Simulation summary

Ti3MoN5 (titanium molybdenum nitride) (#63) was studied in DFT-r2SCAN, where its volumetric mass density equals 5.57 g/cm^3, its energy of cohesion equals 6.23 eV/atom and its DOS at EF equals 0.266 per eV per atom.

Zr2Y2O2N2I3F (#164) was studied in DFT-HSE06, where its computed lowest direct bandgap equals 2.74 eV and its computed band gap with SOC equals 1.23 eV.

Within r²SCAN+U, Mg3Fe5Mo4O16 (magnesium iron molybdenum oxide) (#2) is found to have an E_form of -2.07 eV/atom.

HfMoO5 (hafnium molybdenum oxide) (#14) was studied in r²SCAN+rVV10, where its computed energy gap equals 2.83 eV.

Within r²SCAN+DMFT at 600 K with U = 6.2 eV and a fixed double counting, Fe2Rh (P-3m1) (u: 6.2, double counting: fixed, bands: r2scan, kelvin: 600) is found to have a smaller of the magnetic-ion shares of the valence and conduction band edge states in DMFT, taken as 0 when no gap exists or a wide band sets it of 0.00 %.

NiC (nickel carbide) (#164) was studied in r²SCAN+rVV10, where its atomic volume equals 9.4 A^3/atom.

Be3P2 (beryllium phosphide) (#137) was studied in DFT-r2SCAN, where its atomic volume equals 13.2 A^3/atom.

Within DFT-r2SCAN, Sc2Ag3Ge3 (scandium silver germanide) (#38) is found to have an E_form of -0.42 eV/atom.

Ba2In2SnN4 (R-3m) was studied in DFT-r2SCAN, where its volumetric mass density equals 7.13 g/cm^3, its energy above the convex hull of competing phases equals 232 meV per atom and its energy of cohesion equals 3.74 eV/atom.

MoGa2Si (molybdenum gallium silicide) (#5) was studied in DFT-r2SCAN, where its computed energy gap equals 0.00 eV.

Within DFT-r2SCAN, Co2NiPt intermetallic (#123) is found to have a maximum atomic magnetic moment μ_max of 2.12 μ_B, a magnetization of 1.24 T, an absolute value of the spin polarization at EF of 56 % and a lowest energy among non-FM spin configurations, referenced to FM of 114 meV per magnetic atom.

Within r²SCAN+rVV10, HfSbPS6 (P6322) is found to have a net magnetic moment μ of 0.00 μB/atom.

Within r²SCAN+U, CaNiIn2O5 (calcium nickel indium oxide) (#12) is found to have a net magnetic moment μ of 0.00 μB/atom.

Within DFT-r2SCAN, TiCrSi2 (Pnma) is found to have a volumetric mass density of 4.88 g/cm^3, an energy above the convex hull of competing phases of 62 meV per atom, an energy of cohesion of 4.86 eV/atom and a DOS at EF of 0.48 per eV per atom.

Within r²SCAN+rVV10, VIn2AsSe6 (#6) is found to have a volumetric mass density of 5.23 g/cm^3, an energy above the convex hull of competing phases of 49 meV per atom, an energy of cohesion of 3.53 eV/atom and a DOS at EF of 0.10 per eV per atom.

Fe3GaC (iron gallium carbide) (#166) was studied in DFT-r2SCAN, where its maximum atomic magnetic moment μ_max equals 2.29 μ_B, its magnetization equals 0.00 T, its absolute value of the spin polarization at EF equals 0.00 % and its lowest energy among non-FM spin configurations, referenced to FM equals -117 meV per magnetic atom.

Within DFT-r2SCAN, Y2CoVN4 (yttrium cobalt vanadium nitride) (#2) (spin-unpolarized) is found to have an atomic volume of 11.6 A^3/atom.

Within r²SCAN+rVV10, Zr2As2Te (P21/m) is found to have a net magnetic moment μ of 0.00 μB/atom.

Within DFT-r2SCAN, Zn3TiO5 (zinc titanium oxide) (#29) is found to have an E_form of -2.15 eV/atom.

Within DFT-HSE06, TlBaF5 (thallium barium fluoride) (#19) is found to have a computed energy gap of 4.38 eV.

Ru3B4 (ruthenium boride) (#194) was studied in revTPSS, where its E_form equals -0.35 eV/atom.

Within DFT-r2SCAN, the (02-21) surface of ThHf2Fe9 intermetallic (#166) is found to have a γ_surf of 2.25 J/m^2.

ScBi3As4 (scandium bismuth arsenide) (#5) was studied in r²SCAN+rVV10, where its E_form equals -0.37 eV/atom.

Within DFT-r2SCAN, NaNbTe2 (sodium niobium telluride) (#166) is found to have a shear modulus μ of 20 GPa and a Young's modulus of elasticity of 51 GPa.